Computed values

crystal	case	method	remark	minimum Ni–Cu separation [Å]	net Bader charge of the Ni solute atom [e]	expansion normal to the boundary relative to the clean boundary [Å]
Ni at the Σ5 CSL twist boundary on the (001) plane of fcc Cu	sitting substitutionally on Cu positions, solute excess counted as 3.13 solute atoms per nm²	r²SCAN	the solute's site lies off the boundary plane	2.46	-0.08	-0.04